DFT results

Formula; Space group; Method; Theoretical density [g/cm^3]; E_hull (compound itself excluded from the hull) [meV/atom]; Cohesive energy [eV atom⁻¹]
distrontium stannate (Sr2SnO4); Pbam; r²SCAN; 5.73; 36; 5.21